Simulation summary

formula	space group	theory	result
RbLiPuBr₅	C2/c	r2SCAN+U	avg. Bader charge (Rb) 0.88 e; avg. Bader charge (Li) 0.90 e; avg. Bader charge (Pu) 1.96 e; avg. Bader charge (Br) -0.75 e
ThZnPN	R-3m	DFT (r2SCAN)	avg. Bader charge (Th) 2.37 e; avg. Bader charge (Zn) 0.66 e; avg. Bader charge (P) -1.27 e; avg. Bader charge (N) -1.75 e
CoRu₅Ga₆	Immm	DFT (r2SCAN)	avg. Bader charge (Co) -0.07 e; avg. Bader charge (Ru) -0.62 e; avg. Bader charge (Ga) 0.53 e
Li₂TlSbBr₆	R3̄	r2SCAN+rVV10	avg. Bader charge (Li) 0.91 e; avg. Bader charge (Tl) 0.73 e; avg. Bader charge (Sb) 1.44 e; avg. Bader charge (Br) -0.66 e
Sc₃TiC₂S₂	P3m1	DFT (r2SCAN)	avg. Bader charge (Sc) 1.74 e; avg. Bader charge (Ti) 1.73 e; avg. Bader charge (C) -2.11 e; avg. Bader charge (S) -1.36 e
ZnInAlTe₂Se₂	P1	r2SCAN+rVV10	avg. Bader charge (Zn) 0.70 e; avg. Bader charge (In) 0.97 e; avg. Bader charge (Al) 2.11 e; avg. Bader charge (Te) -0.83 e; avg. Bader charge (Se) -1.06 e
KTeI₃	P1	r2SCAN+rVV10	avg. Bader charge (K) 0.85 e; avg. Bader charge (Te) 0.42 e; avg. Bader charge (I) -0.42 e
Ba₄Te₃Br₂	C2/m	r2SCAN+rVV10	avg. Bader charge (Ba) 1.46 e; avg. Bader charge (Te) -1.40 e; avg. Bader charge (Br) -0.81 e
Ti₂CrCoIr₂Ga₂	P4̄m2	DFT (r2SCAN)	avg. Bader charge (Ti) 1.43 e; avg. Bader charge (Cr) 0.51 e; avg. Bader charge (Co) -0.14 e; avg. Bader charge (Ir) -1.86 e; avg. Bader charge (Ga) 0.25 e
PdF₂	P3₁21	DFT (r2SCAN)	avg. Bader charge (Pd) 1.17 e; avg. Bader charge (F) -0.59 e
Fr₂NbI₂Br₄	I4/mmm	r2SCAN+rVV10	avg. Bader charge (Fr) 0.85 e; avg. Bader charge (Nb) 1.88 e; avg. Bader charge (I) -0.56 e; avg. Bader charge (Br) -0.62 e
CaAgZnSn₂	I4̄m2	DFT (r2SCAN)	avg. Bader charge (Ca) 1.43 e; avg. Bader charge (Ag) -0.40 e; avg. Bader charge (Zn) 0.07 e; avg. Bader charge (Sn) -0.55 e
ZrCrP	P4/nmm	DFT (r2SCAN)	avg. Bader charge (Zr) 1.37 e; avg. Bader charge (Cr) 0.49 e; avg. Bader charge (P) -1.86 e
CaAu₂F₈	Pnnm	DFT (r2SCAN)	avg. Bader charge (Ca) 1.73 e; avg. Bader charge (Au) 1.56 e; avg. Bader charge (F) -0.61 e
YbAlB4	Cmmm	DFT (r2SCAN)	avg. Bader charge (Yb) 1.48 e; avg. Bader charge (Al) 2.24 e; avg. Bader charge (B) -0.93 e
C₂₂H₁₈CdN₈O₈	P1̄	r2SCAN+rVV10	avg. Bader charge (Cd) 1.33 e; avg. Bader charge (C) 0.37 e; avg. Bader charge (O) -0.74 e; avg. Bader charge (N) -0.78 e; avg. Bader charge (H) 0.15 e
Ba₂B₆O₉(OH)₄	P2₁	DFT (r2SCAN)	avg. Bader charge (Ba) 1.69 e; avg. Bader charge (H) 0.61 e; avg. Bader charge (B) 2.43 e; avg. Bader charge (O) -1.57 e
Sr₃InGa₃	C2/m	DFT (r2SCAN)	avg. Bader charge (Sr) 1.30 e; avg. Bader charge (In) -0.59 e; avg. Bader charge (Ga) -1.10 e
CrRh	Cmmm	DFT (r2SCAN)	avg. Bader charge (Cr) 0.83 e; avg. Bader charge (Rh) -0.83 e
La₅Mg₂Ru₃	I2₁3	DFT (r2SCAN)	avg. Bader charge (La) 1.01 e; avg. Bader charge (Mg) 1.18 e; avg. Bader charge (Ru) -2.46 e
Sc₂Pt₄ZnSi₃	P4̄m2	DFT (r2SCAN)	avg. Bader charge (Sc) 1.70 e; avg. Bader charge (Pt) -1.69 e; avg. Bader charge (Zn) 0.44 e; avg. Bader charge (Si) 0.98 e
MgRh₃Zn₂	P4/mmm	DFT (r2SCAN)	avg. Bader charge (Mg) 1.59 e; avg. Bader charge (Rh) -0.82 e; avg. Bader charge (Zn) 0.44 e
Cd₃(C₄O₄)₂(OH)₂	C2/m	r2SCAN+rVV10	avg. Bader charge (Cd) 1.41 e; avg. Bader charge (H) 0.60 e; avg. Bader charge (C) 0.89 e; avg. Bader charge (O) -1.25 e
C₁₆H₁₄N₄	P1̄	r2SCAN+rVV10	avg. Bader charge (C) 0.23 e; avg. Bader charge (H) 0.12 e; avg. Bader charge (N) -1.34 e